Computed values

Formula  Symmetry  Method  Result
hexagonal Nd3CuSnSe7  P63  r2SCAN+rVV10  E_form -1.6 eV per atom
monoclinic C7H2ClF3O2  P21/c  r2SCAN+rVV10  hull distance 233 meV/atom; cohesive energy (E_coh) 5.25 eV per atom; density 2.05 g cm⁻³
orthorhombic AgTe2  Pnnm  r2SCAN+rVV10  E_form 0.0 eV per atom
tetragonal NbVO4  I41md  r2SCAN+U  TC 67 K; T_MFA 118 K; ΘCW 118 K; bandwidth of the spin-wave dispersion 63 meV; magnon stiffness constant D 25 meV Å²; exchange stiffness parameter 0.30 pJ/m
tetragonal Sr2Ir3PdSi4  P-4m2  DFT-r2SCAN  average QTAIM charge of Sr 1.38 e; average QTAIM charge of Ir -1.73 e; average QTAIM charge of Pd -0.66 e; average QTAIM charge of Si 0.77 e
Hf4GaC2As  P-6m2  DFT-r2SCAN  interband part of Im ε(ω) at a photon energy of 3 eV 12; interband part of Im ε(ω) at a photon energy of 5 eV 9.6
NbS  I41md  DFT-r2SCAN  maximum ρλ over the transport axes 16.8 ×10⁻¹⁶ Ω m²
rhombohedral Ti2AgC  R-3m  DFT-r2SCAN  Fermi-level DOS projected onto Ti 3d orbitals (per eV per Ti atom) 1.00; Fermi-level DOS projected onto Ag 4d orbitals (per eV per Ag atom) 0.097; Fermi-level DOS projected onto C 2p orbitals (per eV per C atom) 0.067